compound	symmetry	method	Tc (μ* = 0.10) [K]	Tc (μ* = 0.16) [K]
cubic Pd3Te4	Fd-3m, no. 227	PBEsol + SOC	0.95	0.24